First-principles data

crystal; space group; case; method; result; measured
NaSCN; R3m; -; DFT (r2SCAN); "density 1.72 g/cm³; energy above competing phases 113 meV/atom; cohesive energy 4.50 eV/atom"; NaSCN (Pnma): density = 1.73 g/cm³
CsNbMoO6; Ima2; -; DFT (r2SCAN); calculated band gap 3.06 eV; -
K3MoO3F3; No. 146; -; DFT (r2SCAN); electronic permittivity by r2SCAN 2.39; -
K2SeS2; No. 36; wavelength: 1550; at 1550 nm, r²SCAN carried to HSE06's gap by Miller's rule; "largest phase-matched effective d at 1550 nm 66.69 pm/V; phase-matched d²/n³ at 1550 nm 425.8 pm²/V²; powder's d at 1550 nm 81.59 pm/V; largest d for like polarisations at 1550 nm 133.67 pm/V"; -
BaSbAsO6; No. 149; -; DFT (r2SCAN); "density 5.39 g/cm³; energy above competing phases 17 meV/atom"; -
Sc2TaMoC4; No. 166; -; DFT (r2SCAN); "density 7.56 g/cm³; energy above competing phases 10 meV/atom; cohesive energy 7.15 eV/atom; states at Fermi level 0.31 per eV per atom"; -
SrCd2O3; No. 160; -; DFT (r2SCAN); net magnetic moment 0.00 μB per atom; -
SrNiSi2; No. 63; -; DFT (r2SCAN); net magnetic moment 0.00 μB per atom; -
AgI; No. 194; -; r²SCAN+rVV10; "lowest optical vibration 47 cm⁻¹; highest vibration at Γ, with the longitudinal shift 109 cm⁻¹; frequency of Ag in step with its own copies 56 cm⁻¹"; -
Mg2ZnGa2; No. 43; wavelength: 250, thickness: 10; PBEsol, for the best-conducting or the mean polarisation; energy of the lowest plasmon for the best-conducting or the mean polarisation 12.60 eV; -
K4AgCl5; I4; -; r²SCAN+rVV10; "density 2.60 g/cm³; energy above competing phases 28 meV/atom"; -
K2PdI2Br4; No. 12; -; r²SCAN+rVV10; "density-of-states mass of the electrons 0.434 mₑ; electron mass in the lightest direction 0.048 mₑ; electron mass in the heaviest direction 1.817 mₑ; electrons' distance to the next band at their edge 0.97 eV; density-of-states mass of the holes 2.617 mₑ; hole mass in the lightest direction 0.113 mₑ"; -